Simulation summary

Formula & Space group & System & Theory & Remark & Result \\
\hline
AuPt$_{3}$La$_{4}$ & No. 221 & - & HSE06 & - & density of states within about 0.4 eV of the Fermi level 0.393 states/eV per atom \\
Al$_{2}$Cu$_{9}$Ge & No. 123 & neutral antisite germanium on the copper sublattice (site 2 of 4), simulation box of 48 atoms & PBEsol & - & density of states within about 0.4 eV of the Fermi level 0.293 states/eV per atom \\
CoMo$_{6}$Ti & No. 12 & - & HSE06 & - & density of states within about 0.4 eV of the Fermi level 0.562 states/eV per atom; spin polarisation near the Fermi level 12.11 %; largest spin moment on one atom 2.149 μB \\
AlGa$_{3}$Ag$_{4}$Ba$_{2}$ & No. 21 & - & HISS & doubtful: the cells may differ in a second way, such as a distortion that only some of them made, so their differences needn't come from the stated change & density of states within about 0.4 eV of the Fermi level 0.493 states/eV per atom \\
FeB-type TiSi & No. 62 & - & vdW-DF-cx & - & density of states within about 0.4 eV of the Fermi level 0.415 states/eV per atom \\
TiHf$_{2}$N$_{2}$ & No. 12 & sulfur atom occupying a nitrogen lattice site (next to 5 Hf and 1 Ti), 1 of 12 replaced & r²SCAN+D3(BJ)-ATM & - & density of states within about 0.4 eV of the Fermi level 0.400 states/eV per atom \\
LaScI2Br2 & Pm & - & SCAN+rVV10 & - & density of states within about 0.4 eV of the Fermi level 0.644 states/eV per atom; energy of mixing from ScIBr and LaIBr in the P21/m structure 15.77 meV/atom \\
Ca$_{3}$Sr$_{2}$Ba & No. 123 & neutral nitrogen at an interstitial site, simulation box of 24 atoms & PBEsol & - & density of states within about 0.4 eV of the Fermi level 1.354 states/eV per atom \\
GaCu$_{3}$Sc$_{2}$ & No. 166 & lithium atom occupying a gallium lattice site, 1 of 4 replaced & SG4 & - & density of states within about 0.4 eV of the Fermi level 0.826 states/eV per atom \\
W$_{3}$NbSe$_{8}$ & No. 25 & arsenic atom occupying a selenium lattice site (site 2 of 4), 1 of 16 replaced & rev-vdW-DF2 & - & density of states within about 0.4 eV of the Fermi level 0.458 states/eV per atom \\
Pt$_{8}$Ti & No. 139 & lithium atom occupying a platinum lattice site (next to 11 Pt and 1 Ti), 4.17% Li doping & MS-PBEl & - & density of states within about 0.4 eV of the Fermi level 0.735 states/eV per atom \\
In$_{7}$AgBa$_{2}$ & No. 21 & tin atom occupying an indium lattice site (site 1 of 5), 1 of 21 replaced & AM05 & - & density of states within about 0.4 eV of the Fermi level 0.373 states/eV per atom \\